DFT results

Formula, Space group, Method, Debye temperature from elastic constants [K]
Zn3BeSTe3, "R3m, rhombohedral", PBEsol, 268.6